Calculated properties

With ωB97M-V//ωB97X-D3(BJ), we obtain for the gas-phase ion-pair formation e⁻ + SiF2ClI → SiF2Cl⁺ + I⁻ + e⁻ (remark: not checked against measurements) a thermodynamic energy threshold E_thr at 0 K of 8.81 eV. With unimolecular rate theory on CCSD(T)//PBE0-D3(BJ), we obtain for gaseous TiCl3 (10 Pa in 100 Pa of N2) (remark: the same calculation in ωB97M-V missed its lab check on main-group rates) an upper bound on the total one-step unimolecular decomposition rate constant, as log10(k/s⁻¹), at 100 °C of -46.4, an upper bound on the total one-step unimolecular decomposition rate constant, as log10(k/s⁻¹), at 200 °C of -33.9, an upper bound on the total one-step unimolecular decomposition rate constant, as log10(k/s⁻¹), at 300 °C of -25.8 and an upper bound on the total one-step unimolecular decomposition rate constant, as log10(k/s⁻¹), at 400 °C of -20.2. With r2SCAN+rVV10, we obtain for initially bare Mo(100), after adsorbing 7.6 S per nm² (0.79 nm² cell) (remark: r2SCAN+rVV10's magnetism here may be an artefact) a broken back-bond count per simulation cell of 0.0. Calculations on transition state 3 for aqueous-phase rupture of the Si–N bond by H₂O with H3PO4 assistance in a Si(NH2)F2-N(SiH3)2 cluster representing silicon nitride (3 further explicit waters, etchant at 1 mol/L, associative path; at this point: Si-O forms) with B3LYP-D4/C-PCM yield a silicon–nitrogen separation along the bond to the leaving group of 1.749 angstrom, an imaginary frequency magnitude of 86 cm^-1, a silicon–oxygen separation along the forming bond of 2.826 angstrom and a ∠(forming bond, bond to LG) of 81 °.